{"compound": "InAuSb2", "space_group": "Cmmm", "method": "PBEsol", "V/N [Å³/atom]": 25.6}